r²SCAN gives the (111) face of L12 ScGa₃ (No. 221) a surface energy of 0.84 J/m2.
r²SCAN gives the (110) face of ScRhSb (No. 216) a surface energy of 1.29 J/m2.